Computed values

Within r²SCAN+rVV10, atomic silicon (one atom) on free-standing perfect graphene (at the TS for diffusion through the layer) (remark: bonds of the sheet break open) is found to have a harmonic frequency of the adsorbate's highest mode (frozen substrate) of 485 cm-1, a 2nd highest harmonic vibrational frequency of the guest (sheet fixed) of 403 cm-1 and a wavenumber of the guest's 3rd highest vibration in the harmonic approximation (sheet immobilized) of 178 cm-1.

an individual S atom on a defect-free, free-standing trigonal prismatic (1H) WSe2 monolayer (at the landing position) was studied in r²SCAN+rVV10, where its harmonic frequency of the adsorbate's highest mode (frozen substrate) equals 405 cm-1.

one Cl atom on free-standing graphene with a divacancy (at the transition state for passing through) was studied in r²SCAN+rVV10 (remark: bonds of the sheet break open), where its harmonic frequency of the adsorbate's highest mode (frozen substrate) equals 466 cm-1 and its 2nd highest harmonic vibrational frequency of the guest (sheet fixed) equals 382 cm-1.

one Se atom on free-standing single-layer 1H-MoS2 with an opposite-face S divacancy of minimal separation (at the landing position) was studied in r²SCAN+rVV10, where its harmonic frequency of the adsorbate's highest mode (frozen substrate) equals 229 cm-1, its 2nd highest harmonic vibrational frequency of the guest (sheet fixed) equals 200 cm-1 and its wavenumber of the guest's 3rd highest vibration in the harmonic approximation (sheet immobilized) equals 199 cm-1.

one Se atom on free-standing h-BN monolayer with a V_4 pore (one N plus three neighbours removed) whose 6 rim atoms each bond one H (at the landing position) was studied in r²SCAN+rVV10, where its harmonic frequency of the adsorbate's highest mode (frozen substrate) equals 208 cm-1 and its 2nd highest harmonic vibrational frequency of the guest (sheet fixed) equals 112 cm-1.